First-principles data

vdW-DF2 gives orthorhombic SrLa₇ intermetallic (space group Immm) a N(E) within ~0.2 eV of EF of 1.680 states/eV per atom.
BLYP predicts that the (001) surface of TiCuB (space group Cmcm) (7.5 Å film) has a N(E) within ~0.2 eV of EF of 0.559 states/eV per atom.
DFT-r2SCAN gives Ga2AsSb (space group P21) a N(E) within ~0.2 eV of EF of 0.362 states/eV per atom.
DFT-PBEsol predicts that a (110) slab of tetragonal MoCu intermetallic (space group P4/mmm) (slab thickness = 9.1 Å) has a N(E) within ~0.2 eV of EF of 1.185 states/eV per atom.